r²SCAN+rVV10 predicts that a neutral F vacancy (next to 2 Ca, 8 F, 1 La and 1 Na) in NaCaLaF6 (P3) (27-atom cell) has a M_tot per cell of 1 Bohr magnetons and a maximum local spin moment of 0.103 Bohr magnetons. PBEsol+SOC predicts that Fe incorporated on the Si sublattice (FeSi) in silica (P6₃22) (1 in 12) has a M_tot per cell of 3.997 Bohr magnetons, a maximum local spin moment of 3.150 Bohr magnetons and a magnitude of the largest atomic orbital magnetic moment of 0.011 Bohr magnetons. DFT (LDA) predicts that a neutral As-site vacancy (VAs) (site 3 of 5) in Al₇GaAs₈ (Amm2) (64-atom cell) has a M_tot per cell of 0.990 Bohr magnetons and a maximum local spin moment of 0.048 Bohr magnetons. r²SCAN+rVV10 predicts that the neutral F interstitial (Fᵢ) in RhSrO₆I (P312) (27-atom cell) has a M_tot per cell of 1 Bohr magnetons and a maximum local spin moment of 0.199 Bohr magnetons. r²SCAN+rVV10 predicts that Pb incorporated on the In sublattice (PbIn) (site 1 of 2) in InScYN₃ (C2) (1 in 6) has a M_tot per cell of 1 Bohr magnetons and a maximum local spin moment of 0.174 Bohr magnetons. HSE06+D3(BJ) gives Mn substituting for V in V2Cl3Br3 (P-62m) (1 in 6) a M_tot per cell of 14 Bohr magnetons and a maximum local spin moment of 4.403 Bohr magnetons. r²SCAN+D4 gives Bi incorporated on the Mg sublattice (BiMg) in Cd₃MgS₂Se₂ (R3m) (1 in 4) a M_tot per cell of 1 Bohr magnetons and a maximum local spin moment of 0.310 Bohr magnetons. DFT-PBEsol predicts that Zn incorporated on the In sublattice (ZnIn) in Pb₂InI₅ (Fmmm) (1 in 4) has a M_tot per cell of 1 Bohr magnetons and a maximum local spin moment of 0.495 Bohr magnetons. r²SCAN+rVV10 predicts that a neutral B-site vacancy (VB) in MgB₂C₂ (Pnnm) (60-atom cell) has a M_tot per cell of 1 Bohr magnetons and a maximum local spin moment of 0.233 Bohr magnetons. r²SCAN+D3(BJ) gives S incorporated on the I sublattice (SI) in gold(I) iodide (Cmme) (1 in 16) (remark: doubtful: the moment doesn't fit the electron count, so bands are partly filled on this k-mesh) a M_tot per cell of 0.704 Bohr magnetons and a maximum local spin moment of 0.339 Bohr magnetons. DFT (LDA) gives a neutral Al vacancy (next to 4 As) in Al3As2Sb (P63mc) (48-atom cell) (remark: doubtful: the moment doesn't fit the electron count, so bands are partly filled on this k-mesh) a M_tot per cell of 0.776 Bohr magnetons and a maximum local spin moment of 0.357 Bohr magnetons. WC gives Cl incorporated on the Te sublattice (ClTe) in SnZnAg₂S₃Te (P1) (1 in 5) (remark: doubtful) a M_tot per cell of 0.001 Bohr magnetons and a maximum local spin moment of 0.000 Bohr magnetons. DFT (LDA) predicts that Te substituting for Br in HPbSeBr (C2/m) (1 in 6) has a M_tot per cell of 0.911 Bohr magnetons and a maximum local spin moment of 0.448 Bohr magnetons. DFT-r2SCAN predicts that Ir substituting for Pt in Ca7CuPt2O12 (C2) (1 in 4) has a M_tot per cell of 3 Bohr magnetons and a maximum local spin moment of 0.624 Bohr magnetons. optB86b-vdW gives Re incorporated on the Ga sublattice (ReGa) (site 2 of 2) in Ga₄CaO₇ (C2/c) (1 in 8) a M_tot per cell of 2.001 Bohr magnetons and a maximum local spin moment of 1.544 Bohr magnetons. DFT-PBEsol predicts that W incorporated on the Fe sublattice (WFe) in epsilon-iron monosilicide (1 in 16) (remark: doubtful: the moment doesn't fit the electron count, so bands are partly filled on this k-mesh) has a M_tot per cell of 3.611 Bohr magnetons and a maximum local spin moment of 0.554 Bohr magnetons.